Simulation summary

HSE06 (partly with r2SCAN force constants) + T-matrix and Boltzmann transport gives N on C's site in 4H-SiC (P63mc) (4H polytype, hexagonal (h) C site, charge +1, no free-carrier scattering, 1e20 defects/cm³, 300 K, relaxation-time approximation) (remark: the same calculation in r2SCAN missed its lab check on dopants that give free carriers; the defect's scattering is probably a little low) a frequency below which phonons carry 50% of the heat of 4.8 THz and a cutoff phonon mean free path for 50% accumulation of κ$_{lat}$ of 1000 nm.
r2SCAN + T-matrix and Boltzmann transport predicts that the Cr$_{Ga}$ defect in ZnInGaO$_{4}$ (R3m, #160) (ordered cell, q = +1, 2 unpaired spins, no phonon-electron scattering, n$_{def}$ = 1e20 cm⁻³, 300 K, BTE-RTA) (remark: this method missed its lab check on dopants that give free carriers; the defect's scattering is probably a little low; leaves out scattering by the defect's spin or reorientation; the real, disordered material conducts heat much less well) has a frequency below which phonons carry 50% of the heat of 1.7 THz and a cutoff phonon mean free path for 50% accumulation of κ$_{lat}$ of 190 nm.
r2SCAN + T-matrix and Boltzmann transport gives the Rh$_{Al}$ defect in alpha-Al$_{2}$O$_{3}$ (R$\bar{3}$c, #167) (defect charge q = 0, n$_{def}$ = 1 × 10^20 cm^-3, T = 300 K, RTA solution) (remark: this method missed its lab check) a frequency below which phonons carry 50% of the heat of 4.2 THz and a cutoff phonon mean free path for 50% accumulation of κ$_{lat}$ of 47 nm.
HSE06 (partly with r2SCAN force constants) + T-matrix and Boltzmann transport gives the Zr$_{Mg}$ defect in rock-salt MgO (charge state +2, free-carrier scattering neglected, defect concentration 1 × 10²⁰ cm⁻³, T = 300 K, RTA) (remark: the same calculation in r2SCAN missed its lab check on dopants that give free carriers; the defect's scattering is probably a little low) a frequency below which phonons carry 50% of the heat of 5.7 THz and a cutoff phonon mean free path for 50% accumulation of κ$_{lat}$ of 29 nm.
HSE06 (partly with r2SCAN force constants) + T-matrix and Boltzmann transport gives the Co$_{Al}$ defect in zinc-blende AlP (F$\bar{4}$3m, #216) (charge state -1, 3 unpaired electrons, free-carrier scattering neglected, defect concentration 1 × 10²⁰ cm⁻³, T = 300 K, RTA) (remark: the same calculation in r2SCAN missed its lab check on dopants that give free carriers; the defect's scattering is probably a little low; leaves out scattering by the defect's spin or reorientation) a frequency below which phonons carry 50% of the heat of 2.5 THz and a cutoff phonon mean free path for 50% accumulation of κ$_{lat}$ of 230 nm.
r2SCAN + T-matrix and Boltzmann transport gives the Mo$_{Al}$ defect in wurtzite AlN (charge state +1, 2 unpaired electrons, free-carrier scattering neglected, defect concentration 1 × 10²⁰ cm⁻³, T = 300 K, RTA) (remark: this method missed its lab check on dopants that give free carriers; the defect's scattering is probably a little low; leaves out scattering by the defect's spin or reorientation) a frequency below which phonons carry 50% of the heat of 5.9 THz and a cutoff phonon mean free path for 50% accumulation of κ$_{lat}$ of 81 nm.
r2SCAN + T-matrix and Boltzmann transport gives the Sb$_{C}$ defect in cubic diamond (C) (charge state +1, free-carrier scattering neglected, defect concentration 1 × 10²⁰ cm⁻³, T = 300 K, RTA) (remark: this method missed its lab check on dopants that give free carriers) a frequency below which phonons carry 50% of the heat of 13 THz and a cutoff phonon mean free path for 50% accumulation of κ$_{lat}$ of 110 nm.
r2SCAN + T-matrix and Boltzmann transport gives the Ta$_{Si}$ defect in zinc-blende Ge$_{0.5}$Si$_{0.5}$ (ordered model, charge +1, Ta relaxed off the site, like an interstitial beside a vacancy, no free-carrier scattering, 1e20 defects/cm³, 300 K, relaxation-time approximation) (remark: this method missed its lab check on dopants that give free carriers; the real, disordered material conducts heat much less well) a frequency below which phonons carry 50% of the heat of 1.1 THz and a cutoff phonon mean free path for 50% accumulation of κ$_{lat}$ of 1000 nm.
PBEsol (partly with r2SCAN force constants) + T-matrix and Boltzmann transport gives the In$_{B}$ defect in zinc-blende BAs (defect charge q = 0, n$_{def}$ = 1 × 10^20 cm^-3, T = 300 K, RTA solution) (remark: the same calculation in r2SCAN missed its lab check; from a small supercell, whose images affect the defect strongly) a frequency below which phonons carry 50% of the heat of 4.0 THz and a cutoff phonon mean free path for 50% accumulation of κ$_{lat}$ of 190 nm.
r2SCAN + T-matrix and Boltzmann transport predicts that the As$_{B}$ defect in BN (F$\bar{4}$3m, #216) (charge state +2, free-carrier scattering neglected, defect concentration 1 × 10²⁰ cm⁻³, T = 300 K, RTA) (remark: this method missed its lab check on dopants that give free carriers; the defect's scattering is probably a little low) has a frequency below which phonons carry 50% of the heat of 11 THz and a cutoff phonon mean free path for 50% accumulation of κ$_{lat}$ of 94 nm.
PBEsol (partly with r2SCAN force constants) + T-matrix and Boltzmann transport predicts that the Zn$_{Be}$ defect in wurtzite BeO (defect charge q = 0, n$_{def}$ = 1 × 10^20 cm^-3, T = 300 K, RTA solution) (remark: the same calculation in r2SCAN missed its lab check) has a frequency below which phonons carry 50% of the heat of 10 THz and a cutoff phonon mean free path for 50% accumulation of κ$_{lat}$ of 45 nm.
HSE06 (partly with r2SCAN force constants) + T-matrix and Boltzmann transport predicts that the Na$_{Ga}$ defect in α-Ga$_{2}$O$_{3}$ (R$\bar{3}$c, #167) (charge state -2, free-carrier scattering neglected, defect concentration 1 × 10²⁰ cm⁻³, T = 300 K, RTA) (remark: the same calculation in r2SCAN missed its lab check on dopants that give free carriers; the defect's scattering is probably a little low) has a frequency below which phonons carry 50% of the heat of 2.5 THz and a cutoff phonon mean free path for 50% accumulation of κ$_{lat}$ of 60 nm.